When the Ga-H pair (Ga_Al–H_i) in wurtzite aluminum nitride (charge -1, Cs symmetry, local vibrational mode: the 3rd highest of 3) is calculated with RPBE at r2SCAN's lattice, the harmonic wavenumber is 1346 cm-1.
We ran PBE0-D3(BJ) on r2SCAN+rVV10 geometries on one NO molecule in vitreous As2Se3 (diffusion bottleneck in a single cell, its center 1.83 Å from the closest atom of the guest-free glass, closest contact d(N–Se) = 2.56 Å) (remark: not checked against measurements; a learned potential made the glass; the search can miss sites where the gas takes an electron or reacts; a lower path may be missing) and found that its barrier to permeation (highest point of the easiest path through the glass, relative to the free gas) is 0.75 eV and its barrier to diffusion (highest point of the easiest path through the glass, relative to the lowest site) is 0.95 eV.